Simulation summary

According to PBEsol ΔSCF on HSE06 geometries, an O atom (bonded to 1 Si at 1.61 Å and 1 Ti at 1.88 Å with an angle of 140°; bonded to the added Ti; 0.2 Å into the amorphous SiO2 from the interface) at Ti on Hf's site (charge -1; spin moment 1 μB; at the interface) in a stack of all-amorphous HfO2-on-SiO2 stack (remark: atoms' shifts narrowly missed their lab check; one small model of the interface; includes a wider rearrangement of the stack) has an initial-state O 1s binding energy shift relative to the same atom in the defect-free structure of -0.32 eV and a final-state component of the O 1s CLS vs. the same atom in the defect-free cell of -0.09 eV. According to ωB97M-V/SMD//B3LYP-D4 with 12 explicit outer waters plus a DLPNO-CCSD(T) correction found without them, the reaction [In(H2O)6]³⁺ + C5H5N ⇌ [In(C5H5N)(H2O)5]³⁺ + H2O in aqueous solution (ligand, in any protonation state: pyridine) (remark: the same calculation in ωB97M-V/SMD missed its lab check; the method's mean absolute error on like measurements is 2.3 log units) has a log10 of the stability constant at 25 °C of 5.9.